First-principles data

At the DFT-PBE level, NaNiRuB2 [F222] shows a magnetic moment per atom of 0.0 μB/atom.
At the DFT (r2SCAN) level, CuVO₃ [#204] shows a magnetic moment per atom of 0.0 μB/atom.
At the DFT-PBE level, Cs₂PtBr₂Cl₄ [#139] shows a magnetic moment per atom of 0.0 μB/atom.
According to r2SCAN+rVV10, TlI [Cmcm] has a magnetic moment per atom of 0.0 μB/atom.
At the DFT (r2SCAN) level, VWO₄ [#109] shows a magnetic moment per atom of 0.5 μB/atom.
At the DFT (r2SCAN) level, KAg₂SbS₄ [#121] shows a magnetic moment per atom of 0.0 μB/atom.
According to DFT (r2SCAN), lithium cobaltate [#59] has a magnetic moment per atom of 0.0 μB/atom.
At the DFT (r2SCAN) level, EuWO2N [P4/mmm] shows a magnetic moment per atom of 1.4 μB/atom.
According to DFT-PBE, Cs₂Hg₃S₄ [#72] has a magnetic moment per atom of 0.0 μB/atom.
According to hybrid DFT (HSE06), TlHgF₃ [#63] has a magnetic moment per atom of 0.0 μB/atom.
At the DFT (r2SCAN) level, ScTiBe₄ [#164] shows a magnetic moment per atom of 0.3 μB/atom.
At the r2SCAN+U level, Sr₂MnGaO₅ [#46] shows a magnetic moment per atom of 0.0 μB/atom.
According to DFT (r2SCAN), TiSi2O6 [C2/c] has a magnetic moment per atom of 0.0 μB/atom.
At the DFT-PBE level, YAH (yttrium monoaluminate) shows a magnetic moment per atom of 0.0 μB/atom.
According to HSE06+D3, AgBiOSe [P4/nmm] has a magnetic moment per atom of 0.0 μB/atom.
According to DFT-PBE, YSc₄Rh [#63] has a magnetic moment per atom of 0.0 μB/atom.
At the DFT-PBEsol level, ScZr₂NbCo₂ [#42] shows a magnetic moment per atom of 0.0 μB/atom.
At the r2SCAN+U level, NiFe₂F₇ [#5] shows a magnetic moment per atom of 0.7 μB/atom.
According to DFT (r2SCAN), KMn₄AsSe₃ [#63] has a magnetic moment per atom of 0.0 μB/atom.
According to DFT (r2SCAN), Li₄Ni₃GaGe₂ [#166] has a magnetic moment per atom of 0.0 μB/atom.
At the r2SCAN+U level, CrNbCl₂F₄ [#15] shows a magnetic moment per atom of 0.1 μB/atom.
According to DFT (r2SCAN), W₆Co₁₆Si₇ [#225] has a magnetic moment per atom of 0.0 μB/atom.
At the r2SCAN+rVV10 level, RaAg₂Hg₂S₄ [#140] shows a magnetic moment per atom of 0.0 μB/atom.
At the DFT-PBE level, europium hydride chloride [#166] shows a magnetic moment per atom of 2.3 μB/atom.